Computed values

compound, symmetry, system, functional, result, measured
ordered Ta0.4Nb0.6, Fmmm, element: Nb, r²SCAN, average screening-induced shift of the niobium 3d5/2 level -0.01 eV, -
Cd2GeTe4, I-4, "V_{Te} (q = 0), Te-rich chemical potentials", r2SCAN+rVV10, formation enthalpy 1.74 eV, -
Mg3Al4Hf(HPO4)4(PO4)4·8H2O, P1, -, r²SCAN, formation energy -2.08 eV/atom, -
Ga2VO4, Imma, -, r2SCAN+U, atomic volume 10.4 Å3/atom, -
orthorhombic Ta3N5, -, Se_{i}, "r2SCAN, against HSE06's band edges", donor ionization energy ΔED from the conduction band edge 1.02 eV, -
Sc2OsAl, P4/mmm, (103) surface, r2SCAN+rVV10, surface formation energy 2.01 J/m^2, -
Ti2Ni3Cu3, Pmm2, -, revTPSS, mass density 8.11 g/cc; D(EF) 0.51 per eV per atom, -
YRuB2, Pnma, (101) surface, r²SCAN, surface formation energy 1.78 J/m^2, -
YFe4Ge2, P4_2/mnm, -, r²SCAN, incompressibility 124 GPa, -
(110) Ta3Al surface, Pm-3n, -, r²SCAN, surface formation energy 2.47 J/m^2, -
Bi2Nb3S6, P6_3/mcm, -, r²SCAN, formation energy -1.06 eV/atom, -
HSiAsO3, Pnma, -, r2SCAN+D4, exfoliation energy 15.4 meV/Å^2, -
Ag2CdSnTe4, I-42m, F_{i}, "the study of a defect (r2SCAN, against HSE06's band edges)", "E_form (mid-gap Fermi level, growth conditions favoring the defect) 0.84 eV; formation energy of the interstitial with the Fermi level at midgap, referenced to the pure element -2.44 eV", -
phi-Mn3Al10, -, -, r²SCAN, mass density 3.75 g/cc; energy relative to the most stable decomposition products -12 meV/atom; cohesive energy of the solid 3.72 eV/atom; D(EF) 0.33 per eV per atom, density 3.708 g/cm³ (X-ray)
Ba6NiCu, P-31c, -, r²SCAN, maximum local magnetic moment 0.17 μB; Js 0.01 T; absolute spin polarisation at the Fermi level 1 %, -
Sr2Cu5Al5, Cmmm, -, r²SCAN, atomic volume 17.5 Å3/atom, -
RbLuW2O8, P-3m1, -, r²SCAN, atomic volume 19.6 Å3/atom, -
(111) Ti2NbPd surface, Fm-3m, -, r²SCAN, work function φ 4.21 eV, -
BaAgSn3, I4mm, -, r2SCAN+rVV10, incompressibility 53 GPa, -
AgSbP2Te6, R-3, -, r2SCAN+rVV10, atomic volume 30.6 Å3/atom, -
MgB2O4, Pbcn, -, r²SCAN, modulus of rigidity 25 GPa; E 67 GPa, -
Sc2CSb, P63/mmc, -, r²SCAN, formation energy -0.87 eV/atom, -
Ti4AlSi7, Pmm2, -, r²SCAN, incompressibility 136 GPa, -
ZrCo2Si2, I4/mmm, -, r²SCAN, current spin polarization P (majority minus minority) 0.00 %; lowest intraband plasma frequency over all polarization directions 3.76 eV; highest Drude plasma frequency along any direction 5.58 eV; ρ × λ 12.9 10⁻¹⁶ Ω m²; product of bulk resistivity and mean free path along the most favourable axis 8.7 10⁻¹⁶ Ω m²; ρ0λ along the worst transport axis 17.0 10⁻¹⁶ Ω m², -